* CoPt3 (R-3m), (11-20) surface, 8.2 Å film: HSE12s net magnetic moment μ 0.9 μB/atom
* SnSr4O6 (R-3c): optPBE-vdW average electron effective mass 0.35 mₑ
* InGa3N2As2 (Cmm2), neutral Ga vacancy (site 2 of 2), 32-atom cell, from the pure elements: WC (remark: doubtful: it includes the strain energy of another functional's geometry) E_f 0.3 eV
* Nb2Fe (I4/mcm), (100) surface, 6.0 Å film: PBEsol+SOC (remark: doubtful: it includes the strain energy of another functional's geometry) E_surf 3.1 J/m^2